Compound; System; Method; Product bond length r(Ta–S) for the newly formed bond [Å]
α-cristobalite SiO2(101) at a hydroxyl coverage of 4.9 nm⁻² (one OH per silanol Si); "reaction O-Ta(NMe2)4* + H2S → O-Ta(NMe2)3(SH)* + HNMe2 (co-reactant's ligand exchange; following O-H* + Ta(NMe2)5 → O-Ta(NMe2)4* + HNMe2; the grafted Ta is bonded to one O of the surface), 1.63 nm² cell"; r²SCAN+rVV10; 2.48